{"formula": "carbon", "sg": "Fd-3m", "case": "nearest-neighbor Al_C–S_C pair, charge 0, spin 1/2, about Cs symmetry, nucleus: C with 4 C at 1.48 to 1.55 Å, 2.64 Å from the atom with the most spin, mean of 2 alike", "xc": "HSE06", "principal ¹³C hyperfine coupling constant of smallest magnitude [MHz]": 6.11, "principal ¹³C hyperfine coupling constant of intermediate magnitude [MHz]": 6.63, "¹³C hyperfine principal value Azz (largest in magnitude) [MHz]": 15.1, "core-polarization contribution to the ¹³C isotropic hyperfine coupling constant [MHz]": -1.11}
{"formula": "4H-SiC", "sg": "P63mc", "case": "Cd on Si's site, 4H polytype, charge -1, spin 1/2, on the hexagonal site of Si, about C1 symmetry, nucleus: C with 4 Si at 1.87 to 1.89 Å, 2.87 Å from the atom with the most spin, mean of 2 alike", "xc": "HSE06", "principal ¹³C hyperfine coupling constant of smallest magnitude [MHz]": 6.03, "principal ¹³C hyperfine coupling constant of intermediate magnitude [MHz]": 6.34, "¹³C hyperfine principal value Azz (largest in magnitude) [MHz]": 17.3, "core-polarization contribution to the ¹³C isotropic hyperfine coupling constant [MHz]": -3.88}